{"formula": "beta-ZrSi", "sg": "Cmcm", "xc": "DFT-PBEsol", "remark": "without LO-TO splitting", "top optical phonon [cm-1]": 406}
{"formula": "ZrAgGa2", "sg": "P4/mmm", "case": "at 1.5 GPa", "xc": "vdW-DF3-opt1", "volume [Å³/atom]": 17}
{"formula": "Nb₂W₃C₂N₃", "sg": "P6̄m2", "xc": "DFT-PBEsol", "remark": "without LO-TO splitting", "top optical phonon [cm-1]": 715}
{"formula": "CaMgAg2Zn", "sg": "F222", "xc": "DFT-r2SCAN", "remark": "doubtful: two programs disagree under PBEsol", "lattice constant c [Å]": 12.47}
{"formula": "BaSrAuSb", "sg": "F-43m", "xc": "DFT-PBEsol", "lowest optical phonon at the zone centre (negative if imaginary) [cm⁻¹]": 41.53, "birefringence (extraordinary less ordinary index)": 0.000}
{"formula": "NaZn₂GaO₄", "sg": "I4̄2m", "case": "biaxially strained by +2% in the (110) plane, cell otherwise fixed", "xc": "DFT-r2SCAN", "static permittivity": 8}
{"formula": "Fr₂ZnH₄", "sg": "I4/mmm", "xc": "SOGGA", "volume [Å³/atom]": 18}
{"formula": "ordered Sc₀.₅In₀.₅N", "sg": "I4₁/amd", "case": "(001) biaxial strain, ε = +0.75%", "xc": "DFT-PBEsol", "volume [Å³/atom]": 12}